When a-SiTeS (atomic ratio Si:Te:S = 46:14:40) is calculated with r2SCAN with HSE06's shift (remark: a learned potential made the glass), the optical constant n at 1550 nm is 2.347.